Computed values

crystal & symmetry & method & result \\
\hline
RbSrBiO$_{3}$ & P6$_{3}$ & DD-r2SCANH with spin-orbit coupling & excess of the least direct gap over the band gap by DD-r2SCANH 0.00 eV \\
Ba$_{2}$Sb & I4/mmm & phonons alone in PBEsol, at 300 K & mean free path of electrons at 300 K 2.9 nm \\